DFT results

PtSi3P2 (P1, #1) by r²SCAN -> maximum thickness-shear electromechanical coupling coefficient k² 0.2 %, largest effective transverse piezoelectric coefficient of a clamped film 0.20 C m⁻², maximum thin-film energy harvesting figure of merit 0.2 GPa
rhombohedral BiFeO3 (R3c, #161) by r2SCAN+U -> average frequency weighted by the Bi partial VDOS 97 cm-1, average frequency weighted by the Fe partial VDOS 248 cm-1, average frequency weighted by the O partial VDOS 380 cm-1